Calculated properties

GeSi4C5 [Cm], substitutional boron on the carbon site (site 4 of 5), 1-in-15 replacement by DFT (PBE) -> lattice parameter a 10.44 Å, lattice constant b 3.138 Å, unit cell dimension c 7.693 Å, average nearest-neighbor distance at the 4-coordinate dopant site 1.958 Å, volume change per atom 1.517 %
TiHf3N4 [I4/mmm], neutral vacant titanium site, 32-atom supercell by DFT (PBE) -> mean radial displacement of the defect's first coordination shell (positive outward) 0.091 Å, largest atomic shift in the host crystal 0.096 Å